DFT results

Crystal; Symmetry; Method; net magnetization [μ_B/atom]
MnV4N5; Cmcm; r²SCAN; 0.00